- Ag2Pd3O8 (C2/m): r²SCAN average volume per atom 12 Å^3/atom